| formula | space group | case | functional | remark | result |
|---|---|---|---|---|---|
| IrSbP | P21/c | H at an interstitial site | DFT-HSE06 | further charges may be stable | transition level (+1/-1) above Ev 1.04 eV; transition level (+1/-1) below Ec 0.42 eV |
| Aurivillius-phase W2Bi2O9 | Pbcn | vacant Bi site | DFT-HSE06 | further charges may be stable | triple donor level (+3/+2) above Ev 0.74 eV; triple donor level (+3/+2) below Ec 2.83 eV; double donor level (+2/+1) above Ev 0.92 eV; double donor level (+2/+1) below Ec 2.65 eV; transition level (+1/-3) above Ev 1.38 eV; transition level (+1/-3) below Ec 2.19 eV |
| GaPSeS3 | P1 | vacant S site, crystallographic site 1a located at 0.36, 0.86, 0.26 | r2SCAN with HSE06 band edges | further charges may be stable | transition level (+2/0) above Ev 0.60 eV; transition level (+2/0) below Ec 2.53 eV; acceptor level (0/-1) above Ev 2.19 eV; acceptor level (0/-1) below Ec 0.95 eV; double acceptor level (-1/-2) above Ev 2.50 eV; double acceptor level (-1/-2) below Ec 0.63 eV |
| Al2ZnGeN4 | I-42m | substitutional Ni on the Zn site | DFT-HSE06 | - | donor level (+1/0) above Ev 0.93 eV; donor level (+1/0) below Ec 3.30 eV; acceptor level (0/-1) above Ev 3.49 eV; acceptor level (0/-1) below Ec 0.74 eV |